DFT results

With PBEsol ΔSCF on r²SCAN+rVV10 geometries, we obtain for a surface C atom (bonded to 3 H, and to C of the adsorbate; 1.6 Å below the adsorbate-free surface's top heavy atom) beside reacted 3-hexyne (turned into C7H13 (with CH3 from the slab, on Si)) on a-SiO2 with 2.1 OSiMe3/nm² and 2.1 OH/nm² (θ = 0.69 nm⁻²) (remark: its lab check passed, but had no case like this; one small patch, and a learned potential made the glass; the surface is metastable, as it has a lower form; other products may be lower) a C 1s binding energy (referenced to the vacuum level of the adsorbate-free surface, calibrated to one measured line) of 289.28 eV.
With PBEsol ΔSCF on r²SCAN+rVV10 geometries, we obtain for a C atom (bonded to H and 2 C; one of 4 alike) of intact adsorbed HfCp(NMe2)3 on hydroxyl-terminated wurtzite ZnO(0001) with bridging OH at a surface density of 5.6 nm⁻² (θ = 0.92 nm⁻²) (remark: its lab check passed, but had no case like this; the slab has an unscreened polarization field; partly dissociated, with a bond stretched by over 18%; the slab's own field lowers the top's lines by roughly 0.2 eV against the substrate's; a bond of the surface opens) a C 1s binding energy (referenced to the vacuum level of the adsorbate-free surface, calibrated to one measured line) of 286.43 eV.
With PBEsol ΔSCF on r²SCAN+rVV10 geometries, we obtain for a C atom (in a molecule with no bond to the surface; bonded to 4 C) of intact adsorbed dicobalt hexacarbonyl tert-butylacetylene on β-Si3N4 (0001) with surface densities of 6.0 nm⁻² for NH2 and 6.0 nm⁻² for NH (θ = 0.67 nm⁻²) (remark: its lab check passed, but had no case like this) a C 1s binding energy (referenced to the vacuum level of the adsorbate-free surface, calibrated to one measured line) of 290.36 eV.
With PBEsol ΔSCF on r²SCAN+rVV10 geometries, we obtain for a C atom (in CHO2; bonded to H and 2 O) of reacted HCOOH (split into CHO2 (on Ga) and H (on N)) on bare GaN(10-10) (coverage 1.01 per nm²) (remark: its lab check passed, but had no case like this; other products may be lower; less sure, as electrons probably drifted into a level that the hole pulls down) a C 1s binding energy (referenced to the vacuum level of the adsorbate-free surface, calibrated to one measured line) of 293.47 eV.
With r²SCAN ΔSCF on r²SCAN+rVV10 geometries, we obtain for a C atom (bonded to 3 H and O; one of 4 alike) of intact adsorbed Ti(OMe)4 on silicon (100) surface (2×1) whose dimers each carry one hydrogen atom and one OH group, with all the groups on the same side of the row (θ = 0.85 nm⁻²) (remark: its lab check passed, but had no case like this; the surface is metastable, as it has a lower form; at best metastable, as a reacted form is lower) a C 1s binding energy (referenced to the vacuum level of the adsorbate-free surface, calibrated to one measured line) of 291.09 eV.
With HSE06 ΔSCF on r²SCAN+rVV10 geometries, we obtain for a C atom (in C2H6Al; bonded to 3 H and Al, and to Ga of the surface) of reacted AlMe3 (split into C2H6Al (on Ga and O) and CH3 (on Ga)) on adsorbate-free β-Ga2O3(010) (θ = 0.73 nm⁻²) (remark: its lab check passed, but had no case like this; the surface is metastable, as it has a lower form; other products may be lower) a C 1s binding energy (referenced to the vacuum level of the adsorbate-free surface, calibrated to one measured line) of 290.67 eV.
With RPBE ΔSCF on r²SCAN+rVV10 geometries, we obtain for a C atom (bonded to O and 2 C, and to Ru of the surface; one of 2 alike) of intact adsorbed 2,2,6,6-tetramethyl-3,5-heptanedione (enol) on Ru(0001) (clean surface) (θ = 0.63 nm⁻²) (remark: its lab check passed, but had no case like this) a C 1s binding energy (referenced to the Fermi level, calibrated to one measured line) of 284.99 eV.
With r²SCAN ΔSCF on r²SCAN+rVV10 geometries, we obtain for a C atom (in C2H5Zn; bonded to 2 H, C and Zn) of the adsorbed product of the step O-H* + ZnEt2 → O-ZnEt* + C2H6 on OH-terminated amorphous HfO2 (6.7 OH nm⁻²) (θ = 0.84 nm⁻²) (remark: its lab check passed, but had no case like this; one small patch, and a learned potential made the glass; the product may have lower forms) a C 1s binding energy (referenced to the vacuum level of the adsorbate-free surface, calibrated to one measured line) of 288.36 eV.
With RPBE ΔSCF on r²SCAN+rVV10 geometries, we obtain for a C atom (in C2H5Zn; bonded to 3 H and C) of the adsorbed product of the step ZnEt2 → ZnEt* + Et* on Ag(111) (clean surface) (θ = 0.87 nm⁻²) (remark: its lab check passed, but had no case like this; the product may have lower forms; a charge-transfer final state, so the main line may lie higher) a C 1s binding energy (referenced to the Fermi level, calibrated to one measured line) of 284.56 eV.
With PBEsol ΔSCF on r²SCAN+rVV10 geometries, we obtain for a C atom (in C11H10Co2O5; bonded to 2 C and 2 Co) of the adsorbed product of the step CCTBA → CO* + C11H10Co2O5* (CCTBA dissociates at its Co-C bond) on clean α-Al2O3(0001) surface (θ = 0.73 nm⁻²) (remark: its lab check passed, but had no case like this; the product may have lower forms) a C 1s binding energy (referenced to the vacuum level of the adsorbate-free surface, calibrated to one measured line) of 289.87 eV.
Calculations on a C atom (bonded to H and 2 C; one of 4 alike) of intact adsorbed benzotriazole on bare cubic TaN(100), distorted (coverage 0.65 per nm²) with r²SCAN ΔSCF on r²SCAN+rVV10 geometries (remark: its lab check passed, but had no case like this; the thin slab distorts; the surface is metastable, as it has a lower form; the slab is probably too thin, so it may be 0.4 eV off) yield a C 1s binding energy (referenced to the Fermi level, calibrated to one measured line) of 284.94 eV.
With HSE06 ΔSCF on r²SCAN+rVV10 geometries, we obtain for a C atom (in C8H13Pt; bonded to 3 H and Pt; C-Pt 2.01 Å) of reacted Pt(MeCp)Me3 (split into C8H13Pt (on Ge and Si) and CH3 (on Si)) on bare Si0.5Ge0.5(100) in the p(2×2) buckled-dimer reconstruction (θ = 0.82 nm⁻²) (remark: its lab check passed, but had no case like this; one random arrangement of the alloy; other products may be lower; less sure, as electrons probably drifted into a level that the hole pulls down) a C 1s binding energy (referenced to the vacuum level of the adsorbate-free surface, calibrated to one measured line) of 289.50 eV.
With RPBE ΔSCF on r²SCAN+rVV10 geometries, we obtain for a C atom (bonded to 2 H, N and C; C-N 1.45 Å, C-C 1.53 Å) of intact adsorbed Hf(NEtMe)4 on bare TiN(100) (coverage 0.56 per nm²) (remark: its lab check passed, but had no case like this; the hole is probably overscreened in this small cell; a charge-transfer final state, so the main line may lie higher) a C 1s binding energy (referenced to the Fermi level, calibrated to one measured line) of 286.84 eV.
Calculations on a C atom (bonded to O and 2 C, and to O of the surface) of intact adsorbed hexafluoroacetylacetone (enol) on bare bixbyite In2O3(111) (coverage 0.56 per nm²) with PBEsol ΔSCF on r²SCAN+rVV10 geometries (remark: its lab check passed, but had no case like this) yield a C 1s binding energy (referenced to the vacuum level of the adsorbate-free surface, calibrated to one measured line) of 293.50 eV.
With HSE06 ΔSCF on r²SCAN+rVV10 geometries, we obtain for a C atom (bonded to H and 2 C; one of 3 alike) of intact adsorbed pyridine on AlN(0001), with three F for every four top Al atoms (coverage 1.00 per nm²) (remark: its lab check passed, but had no case like this; the slab has an unscreened polarization field; the slab's own field lowers the top's lines by roughly 0.55 eV against the substrate's; a bond of the surface opens) a C 1s binding energy (referenced to the vacuum level of the adsorbate-free surface, calibrated to one measured line) of 290.82 eV.
With PBEsol ΔSCF on r²SCAN+rVV10 geometries, we obtain for a C atom (in a molecule with no bond to the surface; bonded to H, N and C; one of 2 alike) of intact adsorbed pyrrole on Cu(111) (clean surface) (θ = 1.14 nm⁻²) (remark: its lab check passed, but had no case like this; a charge-transfer final state, so the main line may lie higher) a C 1s binding energy (referenced to the Fermi level, calibrated to one measured line) of 285.32 eV.
Calculations on a C atom (bonded to 3 H and N; one of 4 alike) of intact adsorbed SiMe2(NMe2)2 on clean (0001) surface of hexagonal La2O3 (θ = 0.83 nm⁻²) with r²SCAN ΔSCF on r²SCAN+rVV10 geometries (remark: its lab check passed, but had no case like this; a little less sure, as it converged slowly) yield a C 1s binding energy (referenced to the vacuum level of the adsorbate-free surface, calibrated to one measured line) of 289.74 eV.
With PBEsol ΔSCF on r²SCAN+rVV10 geometries, we obtain for a C atom (in C5MoO5; bonded to O and Mo, and to 3 Co of the surface) of the adsorbed product of the step Mo(CO)6 → Mo(CO)5* + CO* on Co(0001) (clean surface) (θ = 1.19 nm⁻²) (remark: its lab check passed, but had no case like this; the product may have lower forms) a C 1s binding energy (referenced to the Fermi level, calibrated to one measured line) of 285.42 eV.
With RPBE ΔSCF on r²SCAN+rVV10 geometries, we obtain for a C atom (in C5H7O2; bonded to O and 2 C, and to Rh of the surface; one of 2 alike) of the adsorbed product of the step Cu(acac)2 → Cu(acac)* + acac* on bare Rh(111) (coverage 1.01 per nm²) (remark: its lab check passed, but had no case like this; the product may have lower forms) a C 1s binding energy (referenced to the Fermi level, calibrated to one measured line) of 285.00 eV.
With PBEsol ΔSCF on r²SCAN+rVV10 geometries, we obtain for a C atom (in C8H20N2Si; bonded to 2 H, N and C; C-N 1.46 Å, C-C 1.52 Å; one of 2 alike) of reacted SiH2(NEt2)2 (split into C8H21N2Si (on Mo) and H (on Mo)) on Mo(110) (clean surface) (θ = 0.65 nm⁻²) (remark: its lab check passed, but had no case like this; other products may be lower) a C 1s binding energy (referenced to the Fermi level, calibrated to one measured line) of 285.60 eV.
Calculations on a C atom (in C7H12HfNO; bonded to H, 2 C and Hf; one of 5 alike) of the adsorbed product of the step O-Hf(C5H5)(NMe2)2* + H2O → O-Hf(C5H5)(NMe2)(OH)* + HNMe2 (earlier: HfCp(NMe2)3 binds at O-H and loses NMe2 as HNMe2) on OH-terminated amorphous Ta2O5 (4.7 OH nm⁻²) (θ = 0.79 nm⁻²) with HSE06 ΔSCF on r²SCAN+rVV10 geometries (remark: its lab check passed, but had no case like this; one small patch, and a learned potential made the glass; the surface is metastable, as it has a lower form; the product may have lower forms) yield a C 1s binding energy (referenced to the vacuum level of the adsorbate-free surface, calibrated to one measured line) of 289.57 eV.
With PBEsol ΔSCF on HSE06 geometries, we obtain for an added C atom (bonded to 3 H at 1.09 Å and 1 Si at 1.83 Å; 2.7 Å into the amorphous SiO2 from the interface) at a Si dangling bond (backed by three O) with added CH3 (charge 0; 2.8 Å into the amorphous SiO2 from the interface) in a stack of SiO2 on (001)-oriented Si (remark: atoms' shifts narrowly missed their lab check; one small model of the interface) a C 1s BE (vs. Si VBM, calibrated to one measured peak) of 283.95 eV.
With PBEsol ΔSCF on r²SCAN+rVV10 geometries, we obtain for a C atom (bonded to H and 2 C; one of 4 alike) of intact adsorbed benzene on bare Ge(100) slab with p(2×2) dimer buckling (θ = 0.78 nm⁻²) a C 1s binding energy (referenced to the vacuum level of the adsorbate-free surface, calibrated to one measured line) of 288.83 eV.
With HSE06 ΔSCF on r²SCAN+rVV10 geometries, we obtain for a C atom (bonded to 3 H and Si; one of 2 alike) of intact adsorbed SiMe2(NMe2)2 on pristine (101) facet of anatase TiO2 (θ = 0.86 nm⁻²) (remark: its lab check passed, but had no case like this) a C 1s binding energy (referenced to the vacuum level of the adsorbate-free surface, calibrated to one measured line) of 289.87 eV.
Calculations on a C atom (in C7H10NZr; bonded to H, 2 C and Zr; one of 5 alike) of the adsorbed product of the step O-Zr(C5H5)(NMe2)2* → O-Zr(C5H5)(NMeCH2)* + HNMe2 (earlier: ZrCp(NMe2)3 binds at O-H and loses NMe2 as HNMe2) on surface-hydroxylated m-ZrO2(-111) (4.5 OH_br/nm²) (θ = 0.75 nm⁻²) with r²SCAN ΔSCF on r²SCAN+rVV10 geometries (remark: its lab check passed, but had no case like this; the product may have lower forms) yield a C 1s binding energy (referenced to the vacuum level of the adsorbate-free surface, calibrated to one measured line) of 289.27 eV.
With RPBE ΔSCF on r²SCAN+rVV10 geometries, we obtain for a C atom (bonded to 3 H and Al, and to Ni of the surface) of intact adsorbed AlMe2(OiPr) on clean NiSi(010) slab (Miller indices referred to the Pnma cell with b shortest) (θ = 0.44 nm⁻²) (remark: its lab check passed, but had no case like this; the thin slab distorts; the surface is metastable, as it has a lower form; at best metastable, as a reacted form is lower) a C 1s binding energy (referenced to the Fermi level, calibrated to one measured line) of 283.67 eV.